DFT results

ZrCpCl3 adsorbed on Si-terminated ZrSi2(021) (axes c < a < b); detailed balance with unit sticking on rev-vdW-DF2 (remark: this method missed its lab check on binding energies); log₁₀ of the desorption rate coefficient in s⁻¹ at 200 °C 2.5; log₁₀ of the desorption rate coefficient in s⁻¹ at 300 °C 5.2; log₁₀ of the desorption rate coefficient in s⁻¹ at 400 °C 7.1
4H-SiC, C–Ga defect pair (C<sub>Si</sub>–Ga<sub>Si</sub>), 4H polytype, charge 0, Cs symmetry, local vibrational mode: the highest of 3, mostly of atoms other than the defect's C, in a phonon gap; DFT-r2SCAN (remark: its lab check passed, but had no case like this); wave number within the harmonic approximation 702 1/cm; harmonic wavenumber ν̃ with the defect's carbon-12 atom replaced by carbon-13 700 1/cm
alpha-Al<sub>2</sub>O<sub>3</sub>, Ca–Cl defect pair (Ca<sub>Al</sub>–Cl<sub>O</sub>), charge 0, atom: Ca with 6 O at 2.02 to 2.85 Å and 1 Cl at 2.49 Å, part of the defect; DFT-r2SCAN; ground-state q<sub>Bader</sub>(Ca) 1.49 e
bixbyite In<sub>2</sub>O<sub>3</sub> in Ia-3, Mo–H defect pair (Mo<sub>In</sub>–H<sub>i</sub>), In sublattice position coordinated by 6 O atoms, mean separation 2.19 Å, total spin magnetization 1 μB (charge state +3), 2 μB (charge state +2); HISS (remark: the pair isn't bound at some charges; the host also self-traps holes; such barriers missed their lab check, and real ones can be far lower); Marcus-theory energy barrier to hole capture, initial charge +2 0.23 eV